Simulation summary

transition-state theory on HSE06-D3(BJ)//r²SCAN+rVV10 gives the reaction O-H* + HfCp(NMe2)3 → O-Hf(C5H5)(NMe2)2* + HNMe2 (HfCp(NMe2)3 = (cyclopentadienyl)tris(dimethylamido)hafnium) at a full inhibitor layer of methanethiol (bound by MeSH + OH* → CH3S* + H2O; 3.3 per nm²), less one molecule per cell, on a-HfO₂ with an OH site density of 6.7 sites/nm² (at a gas pressure of 10 Pa, in a 1.19 nm² simulation cell) (remark: not checked against measurements; a spectator ligand has slipped on or left its metal; one patch of a glass that a learned potential made; with estimated vibrations) a log10(r_net / s⁻¹) per site at 150 °C, competing reactions neglected of 3.7, a log10(r_net / s⁻¹) per site at 250 °C, competing reactions neglected of 3.4 and a log10(r_net / s⁻¹) per site at 350 °C, competing reactions neglected of 2.2.
transition-state theory on rev-vdW-DF2//r²SCAN+rVV10 gives the reaction Mo(PhEt)2 → Mo(PhEt)* + PhEt (Mo(PhEt)2 = bis(ethylbenzene)molybdenum) on AlN(0001) with θ(NH₂) = 0.75 and θ(NH₃) = 0.25 per top-layer Al atom (at a gas pressure of 10 Pa, in a 1.00 nm² simulation cell) (remark: this method missed its lab check on sticking probabilities; a lower path may exist; a structure isn't fully relaxed; from a constrained structure, not a true saddle; the polar slab has an unscreened field; with estimated vibrations) a log10(r_net / s⁻¹) per site at 150 °C, competing reactions neglected of -12.2, a log10(r_net / s⁻¹) per site at 250 °C, competing reactions neglected of -10.4, a log10(r_net / s⁻¹) per site at 350 °C, competing reactions neglected of -9.2 and a log10(r_net / s⁻¹) per site at 450 °C, competing reactions neglected of -8.3.
transition-state theory on HSE06-D3(BJ)//r²SCAN+rVV10 predicts that the reaction CoCp2 → Co(C5H5)* + C5H5* (CoCp2 = bis(cyclopentadienyl)cobalt) on Cu₂O(100) with 5.6×10¹⁴ cm⁻² bridging OH (copper native oxide model) (at a gas pressure of 10 Pa, in a 1.43 nm² simulation cell) (remark: r2SCAN+rVV10 missed its lab check on sticking probabilities; a higher saddle may lie on the way; a lower path may exist; a spin crossing wasn't calculated; its electronic state is in doubt; the product can fall back, so it assumes a further step that takes 1 s; with estimated vibrations) has a log10(r_net / s⁻¹) per site at 150 °C, competing reactions neglected of -16.6, a log10(r_net / s⁻¹) per site at 250 °C, competing reactions neglected of -16.1, a log10(r_net / s⁻¹) per site at 350 °C, competing reactions neglected of -15.8 and a log10(r_net / s⁻¹) per site at 450 °C, competing reactions neglected of -15.5.
transition-state theory on optB88-vdW//r²SCAN+rVV10 predicts that the reaction MoCl5 → MoCl4* + Cl* at a full inhibitor layer of 3-hexyne (bound by hexyne + H* → C6H11*; 2.7 per nm²) on native oxide of molybdenum, modeled as amorphous MoO₃ with 4.1 OH per nm² (at a gas pressure of 10 Pa, in a 1.46 nm² simulation cell) (remark: not checked against measurements; a product has no bond to the surface, and might desorb; a surface atom is drawn up, over an unknown barrier; an unconfirmed saddle; may be too low, as electrons probably enter the slab's coarsely sampled conduction band; one patch of a glass that a learned potential made; the product can fall back, so it assumes a further step that takes 1 s; with estimated vibrations) has a log10(r_net / s⁻¹) per site at 250 °C, competing reactions neglected of 2.6, a log10(r_net / s⁻¹) per site at 400 °C, competing reactions neglected of -1.2 and a log10(r_net / s⁻¹) per site at 550 °C, competing reactions neglected of -3.6.
transition-state theory on optB88-vdW//r²SCAN+rVV10 predicts that the reaction Hf(NMe2)4 → C8H23HfN4* + H* (by C-H scission; Hf(NMe2)4 = tetrakis(dimethylamido)hafnium) at a full inhibitor layer of butyl(dimethylamino)dimethylsilane (bound by SiMe2(nBu)(NMe2) → SiC8H20N* + ½ H2; 2.0 per nm²) on bare tungsten(110) (at a gas pressure of 10 Pa, in a 1.48 nm² simulation cell) (remark: not checked against measurements; an unconfirmed saddle; assumes that the H is carried off; the inhibitors move aside, over an unknown barrier; with estimated vibrations) has a log10(r_net / s⁻¹) per site at 150 °C, competing reactions neglected of -10.4, a log10(r_net / s⁻¹) per site at 250 °C, competing reactions neglected of -9.7 and a log10(r_net / s⁻¹) per site at 350 °C, competing reactions neglected of -9.2.
transition-state theory on optB88-vdW//r²SCAN+rVV10 gives the reaction O-H* + Mo(NtBu)2(NMe2)2 → O-Mo(NtBu)2(NMe2)* + HNMe2 (Mo(NtBu)2(NMe2)2 = bis(tert-butylimido)bis(dimethylamido)molybdenum) at a full inhibitor layer of (dimethylamino)trimethylsilane (bound by SiMe3(NMe2) + H* → SiC3H9* + C2H7N; 2.8 per nm²), less one molecule per cell, on a-SiO₂ with an OH site density of 4.1 sites/nm² (at a gas pressure of 10 Pa, in a 1.45 nm² simulation cell) (remark: not checked against measurements; one patch of a glass that a learned potential made; the slab has a lower form; with estimated vibrations) a log10(r_net / s⁻¹) per site at 150 °C, competing reactions neglected of 4.1, a log10(r_net / s⁻¹) per site at 250 °C, competing reactions neglected of 3.3 and a log10(r_net / s⁻¹) per site at 350 °C, competing reactions neglected of 2.1.
transition-state theory on r²SCAN+rVV10 gives the reaction HfCp2Me2 → Hf(C5H5)Me2* + C5H5* (HfCp2Me2 = bis(cyclopentadienyl)dimethylhafnium) on bare (001) face of TiSi₂ in the C54 structure (Strukturbericht notation) (at a gas pressure of 10 Pa, in a 1.57 nm² simulation cell) (remark: this method missed its lab check on sticking probabilities; a lower, reacted state exists; other bonds change too; the product can fall back, so it assumes a further step that takes 1 s; the saddle may be that of another motion; the slab has a lower form) a log10(r_net / s⁻¹) per site at 150 °C, competing reactions neglected of 4.1, a log10(r_net / s⁻¹) per site at 250 °C, competing reactions neglected of 4.1, a log10(r_net / s⁻¹) per site at 350 °C, competing reactions neglected of 3.8 and a log10(r_net / s⁻¹) per site at 450 °C, competing reactions neglected of 1.4.
transition-state theory on r²SCAN+rVV10 gives the reaction Ru(EtCp)2 → C14H17Ru* + H* (by C-H scission; Ru(EtCp)2 = bis(ethylcyclopentadienyl)ruthenium) at a full inhibitor layer of acetic acid (bound by AcOH → C2H3O2* + ½ H2; 7.6 per nm²), less one molecule per cell, on bare ruthenium(0001) (at a gas pressure of 10 Pa, in a 1.57 nm² simulation cell) (remark: not checked against measurements; assumes that the H is carried off; with estimated vibrations) a log10(r_net / s⁻¹) per site at 150 °C, competing reactions neglected of -3.9, a log10(r_net / s⁻¹) per site at 250 °C, competing reactions neglected of -3.5 and a log10(r_net / s⁻¹) per site at 350 °C, competing reactions neglected of -3.1.
transition-state theory on rev-vdW-DF2//r²SCAN+rVV10 predicts that the reaction MoCl5 → MoCl4* + Cl* at a full inhibitor layer of CF3COOH (bound by CF3COOH → C2OF3* + O* + ½ H2; 3.9 per nm²), less one molecule per cell, on bare molybdenum(110) (at a gas pressure of 10 Pa, in a 1.54 nm² simulation cell) (remark: not checked against measurements; from a constrained structure, not a true saddle; the inhibitors move aside, over an unknown barrier; the product can fall back, so it assumes a further step that takes 1 s; with estimated vibrations) has a log10(r_net / s⁻¹) per site at 250 °C, competing reactions neglected of -1.6, a log10(r_net / s⁻¹) per site at 400 °C, competing reactions neglected of -2.9 and a log10(r_net / s⁻¹) per site at 550 °C, competing reactions neglected of -5.0.
transition-state theory on rev-vdW-DF2//r²SCAN+rVV10 gives the reaction O-H* + Ti(NMe2)4 → O-Ti(NMe2)3* + HNMe2 (Ti(NMe2)4 = tetrakis(dimethylamido)titanium) on a-TiO₂ with an OH site density of 4.1 sites/nm² (at a gas pressure of 10 Pa, in a 1.46 nm² simulation cell) (remark: this method missed its lab check on sticking probabilities; an upper limit; no saddle was found; one patch of a glass that a learned potential made) a log10(r_net / s⁻¹) per site at 150 °C, competing reactions neglected of 4.2, a log10(r_net / s⁻¹) per site at 250 °C, competing reactions neglected of 4.2, a log10(r_net / s⁻¹) per site at 350 °C, competing reactions neglected of 4.1 and a log10(r_net / s⁻¹) per site at 450 °C, competing reactions neglected of 4.1.
transition-state theory on HSE06-D3(BJ)//r²SCAN+rVV10 gives the reaction O-H* + Ru(EtCp)2 → O-Ru(EtCp)* + EtCpH (Ru(EtCp)2 = bis(ethylcyclopentadienyl)ruthenium) at a full inhibitor layer of (dimethylamino)trimethylsilane (bound by SiMe3(NMe2) + H* → SiC3H9* + C2H7N; 2.7 per nm²) on W native oxide, modeled as a-WO₃ with 4.1 OH/nm² (at a gas pressure of 10 Pa, in a 1.46 nm² simulation cell) (remark: not checked against measurements; a higher saddle may lie on the way; an unconfirmed saddle; one patch of a glass that a learned potential made; with estimated vibrations) a log10(r_net / s⁻¹) per site at 150 °C, competing reactions neglected of -40.3, a log10(r_net / s⁻¹) per site at 250 °C, competing reactions neglected of -32.8 and a log10(r_net / s⁻¹) per site at 350 °C, competing reactions neglected of -27.7.
transition-state theory on ωB97M-V//r²SCAN+rVV10 predicts that the reaction [C5H9O2]* + Hf(NMe2)4 → NMe2* + [C5H9O2]Hf(NMe2)3 (Hf(NMe2)4 = tetrakis(dimethylamido)hafnium) at a full inhibitor layer of pivalic acid (bound by tBuCOOH + NH2* → C5H9O2* + NH3; 3.4 per nm²), less one molecule per cell, on amorphous Si₃N₄, surface groups: 4.3 NH₂/nm² + 4.3 NH/nm² (at a gas pressure of 10 Pa, in a 1.16 nm² simulation cell) (remark: not checked against measurements; from a constrained structure, not a true saddle; its edge-sharing tetrahedra may be unusually reactive; one patch of a glass that a learned potential made; the final products' energy is unknown; the slab has a lower form; with estimated vibrations) has a log10(r_net / s⁻¹) per site at 150 °C, competing reactions neglected of -39.6, a log10(r_net / s⁻¹) per site at 250 °C, competing reactions neglected of -33.3 and a log10(r_net / s⁻¹) per site at 350 °C, competing reactions neglected of -29.0.
transition-state theory on rev-vdW-DF2//r²SCAN+rVV10 predicts that the reaction Hf(OtBu)4 → C16H35HfO4* + H* (by C-H scission; Hf(OtBu)4 = tetrakis(tert-butoxo)hafnium) at a full inhibitor layer of butylphosphonic acid (bound by BuPO3H2 → PC4H10O3* + ½ H2; 5.4 per nm²), less one molecule per cell, on bare copper(111) (at a gas pressure of 10 Pa, in a 1.48 nm² simulation cell) (remark: not checked against measurements; a surface atom is drawn up, over an unknown barrier; from a constrained structure, not a true saddle; the final products' energy is unknown; the inhibitors move aside, over an unknown barrier; the reference layer relaxed to a lower form; with estimated vibrations) has a log10(r_net / s⁻¹) per site at 150 °C, competing reactions neglected of -38.3, a log10(r_net / s⁻¹) per site at 250 °C, competing reactions neglected of -32.1 and a log10(r_net / s⁻¹) per site at 350 °C, competing reactions neglected of -27.8.
transition-state theory on rev-vdW-DF2//r²SCAN+rVV10 gives the reaction O-H* + Hf(NMe2)4 → O-Hf(NMe2)3* + HNMe2 (Hf(NMe2)4 = tetrakis(dimethylamido)hafnium) at a full inhibitor layer of acetic acid (bound by AcOH + OH* → C2H3O2* + H2O; 5.4 per nm²), less one molecule per cell, on a-Al₂O₃ with an OH site density of 7.2 sites/nm² (at a gas pressure of 10 Pa, in a 1.11 nm² simulation cell) (remark: not checked against measurements; from a constrained structure, not a true saddle; one patch of a glass that a learned potential made; the reference layer relaxed to a lower form; the slab has a lower form; with estimated vibrations) a log10(r_net / s⁻¹) per site at 150 °C, competing reactions neglected of -25.8, a log10(r_net / s⁻¹) per site at 250 °C, competing reactions neglected of -22.0 and a log10(r_net / s⁻¹) per site at 350 °C, competing reactions neglected of -19.4.
transition-state theory on optB88-vdW//r²SCAN+rVV10 predicts that the reaction O-H* + Si2H6 → O-SiH2(SiH3)* + H2 on NH₂/OH/NH-terminated amorphous Si₂N₂O (1.7, 3.4 and 3.4 groups/nm², respectively) (at a gas pressure of 10 Pa, in a 1.18 nm² simulation cell) (remark: r2SCAN+rVV10 missed its lab check on sticking probabilities; its edge-sharing tetrahedra may be unusually reactive; one patch of a glass that a learned potential made; the slab has a lower form) has a log10(r_net / s⁻¹) per site at 150 °C, competing reactions neglected of -9.5, a log10(r_net / s⁻¹) per site at 250 °C, competing reactions neglected of -7.6, a log10(r_net / s⁻¹) per site at 350 °C, competing reactions neglected of -6.2 and a log10(r_net / s⁻¹) per site at 450 °C, competing reactions neglected of -5.3.
transition-state theory on rev-vdW-DF2//r²SCAN+rVV10 predicts that the reaction MoCl4* + H2 → MoHCl3* + HCl on Si(100)-(2×1), with one H on each dimer atom, carrying the product of Si-H* + MoCl5 → Si-MoCl4* + HCl (at a gas pressure of 10 Pa, in a 1.18 nm² simulation cell) (remark: not checked against measurements) has a log10(r_net / s⁻¹) per site at 150 °C, competing reactions neglected of -7.9, a log10(r_net / s⁻¹) per site at 250 °C, competing reactions neglected of -5.9, a log10(r_net / s⁻¹) per site at 350 °C, competing reactions neglected of -4.5 and a log10(r_net / s⁻¹) per site at 450 °C, competing reactions neglected of -3.6.
transition-state theory on ωB97M-V//r²SCAN+rVV10 predicts that the reaction O-[C5H13O2Si]* + HfCl4 → O-HfCl3* + [C5H13O2Si]Cl at a full inhibitor layer of trimethoxy(propyl)silane (bound by Si(nPr)(OMe)3 + H* → SiC5H13O2* + CH4O; 1.6 per nm²), less one molecule per cell, on a-Ta₂O₅ with an OH site density of 4.7 sites/nm² (at a gas pressure of 10 Pa, in a 1.27 nm² simulation cell) (remark: not checked against measurements; one patch of a glass that a learned potential made; the slab has a lower form; with estimated vibrations) has a log10(r_net / s⁻¹) per site at 150 °C, competing reactions neglected of -15.1, a log10(r_net / s⁻¹) per site at 250 °C, competing reactions neglected of -9.7 and a log10(r_net / s⁻¹) per site at 350 °C, competing reactions neglected of -6.1.
transition-state theory on optB88-vdW//r²SCAN+rVV10 predicts that the reaction [CH3O]* + HfCl4 → Cl* + [CH3O]HfCl3 at a full inhibitor layer of trimethoxy(propyl)silane (bound by Si(nPr)(OMe)3 → SiC5H13O2* + CH3O*; 1.7 per nm²) on bare TiN(100) surface (at a gas pressure of 10 Pa, in a 1.78 nm² simulation cell) (remark: not checked against measurements; from a constrained structure, not a true saddle; in the adsorbed product the ligand only bridges to the surface; its electronic state is in doubt; the top may be a constrained point on the way into the layer; with estimated vibrations) has a log10(r_net / s⁻¹) per site at 150 °C, competing reactions neglected of 3.4, a log10(r_net / s⁻¹) per site at 250 °C, competing reactions neglected of 2.6 and a log10(r_net / s⁻¹) per site at 350 °C, competing reactions neglected of 2.0.